Computed values

| formula | space group | theory | result | experiment |
|---|---|---|---|---|
| VWC2 | P-6m2 | r²SCAN | V/N 9.8 Å^3/atom | - |
| La$_{2}$Pd$_{3}$Si$_{5}$ | Ibam, no. 72 | r²SCAN | density ρ 6.77 g cm⁻³; energy relative to competing phases -34 meV/atom; atomisation energy per atom 5.22 eV per atom; total DOS at the Fermi energy 0.26 per eV per atom | - |
| BaSrCaWO$_{6}$ | F$\bar{4}$3m, no. 216 | r²SCAN | formation energy -3.03 eV per atom | - |
| CH$_{3}$B$_{3}$O$_{3}$ | I2$_{1}$2$_{1}$2$_{1}$, no. 24 | GGA-PBE | density ρ 0.79 g cm⁻³; energy relative to competing phases 75 meV/atom; atomisation energy per atom 5.50 eV per atom | - |
| K3TaTe4 | I-43m | r²SCAN | density ρ 4.25 g cm⁻³; atomisation energy per atom 3.41 eV per atom | - |
| NaLiTa$_{2}$O$_{6}$ | Immm, no. 71 | r²SCAN | magnetic moment 0.00 Bohr magnetons per atom | - |
| CaY$_{2}$Co$_{2}$Ni$_{7}$ | R$\bar{3}$m, no. 166 | r²SCAN | magnetic moment 0.44 Bohr magnetons per atom | - |
| LiBaF3 | Pm-3m | HSE | theoretical direct gap E$_{g}$^dir 8.78 eV | band gap = 9.8 eV |